Calculated properties

Ba8AuIn2 (C2/m), (001) face, slab thickness = 15.1 Å
functional: vdW-DF2
remark: doubtful: the cells may differ in a second way, such as a distortion that only some of them made, so their differences needn't come from the stated change
work function: 0.8 eV

Sc2Au4ZnGa (R-3m), (10-10) surface, 4.0 Å film
functional: r²SCAN+SOC
work function: 4.0 eV

B19′ NiTi, (001) face, slab thickness = 9.3 Å
functional: HSE12s
work function: 4.1 eV

Ca4RhAg3 (R-3m), (10-10) face, slab thickness = 4.4 Å
functional: HSEsol
work function: 2.6 eV

dicopper tin trisulfide (Cu2SnS3), thin (010)-oriented layer, thickness t ≈ 11 Å (ordered-cell indices), O substitution at the outermost S sites
functional: MS0
work function: 4.5 eV

Nb4Ir5Zn (P4/mmm), (101) surface, 8.5 Å film
functional: DFT (r2SCAN)
work function: 4.2 eV

Ni6Zn8Ga (R-3), (0001) face, slab thickness = 9.7 Å
functional: SOGGA
work function: 4.1 eV

Mn3Rh (Pm-3m), (111) face, slab thickness = 4.1 Å
functional: WC
work function: 4.9 eV

ordered Hf0.8Zr0.2S0.8Se1.2, Sb dopant on a Se site (site 4 of 6) in a sheet, 8.33% Sb doping
functional: vdW-DF-cx
work function: 5.5 eV

CaGa4 (C2/m), (010) surface, 12.1 Å film
functional: DFT (r2SCAN)
work function: 4.0 eV

TiPt7 (I4/mmm), (100) surface, 9.7 Å film
functional: r²SCAN+SOC
work function: 5.3 eV

YAgSi (Pnma), (010) face, slab thickness = 8.3 Å
functional: DFT (PBEsol)
work function: 3.9 eV